Compound  Space group  System  Functional  Result
orthorhombic CaZrO3  -  interstitial cobalt atom  r2SCAN, against HSE06's band edges  donor energy level below the bottom of the conduction band 1.39 eV; EA − EV 4.38 eV; min(ET − EV, EC − ET) for the deepest defect level 2.65 eV
Nb2MoO8  P1  rhodium replacing niobium  r2SCAN, against HSE06's band edges  donor energy level below the bottom of the conduction band 2.36 eV; EA − EV 2.13 eV; min(ET − EV, EC − ET) for the deepest defect level 1.16 eV; peak emission energy Eem of the defect 1.38 eV; defect capture barrier Eb (classical) 0.63 eV